First-principles data

IGZO in R3m, no. 160, calcium on the indium site (CaIn), chemical potentials referenced to the elemental phases by rev-vdW-DF2 with HSE06 band edges (remark: not checked against measurements) -> formation energy with the Fermi level at midgap -1.55 eV, ground-state defect charge for EF − EV = Eg/2 -1 e
ordered Sc0.125Al0.875N in Cm, no. 8, sodium on the aluminum site (NaAl), ordered compound, not a random alloy, Wyckoff site 2a, 4 × N at d_avg = 1.91 Å, Δμi = 0 for every element i (relative to the pure element) by r²SCAN with HSE06 band edges (remark: a lower state may be missing; not converged with the cell's size; not checked against measurements) -> formation energy with the Fermi level at midgap 5.01 eV, ground-state defect charge for EF − EV = Eg/2 -2 e
2H-tungsten(IV) selenide, aluminum interstitial defect (Al_i), chemical potentials referenced to the elemental phases by HSE06 hybrid DFT (remark: a lower state may be missing; not checked against measurements) -> formation energy with the Fermi level at midgap 2.50 eV, ground-state defect charge for EF − EV = Eg/2 1 e, E_form at the VBM (q = +3) 1.40 eV, E_form at the VBM (q = +2) 1.42 eV, E_form at the VBM (q = +1) 1.74 eV
monoclinic hafnium dioxide, lanthanum on the hafnium site (LaHf), chemical potentials referenced to the elemental phases by r²SCAN with HSE06 band edges (remark: not checked against measurements) -> formation energy with the Fermi level at midgap 2.35 eV, ground-state defect charge for EF − EV = Eg/2 -1 e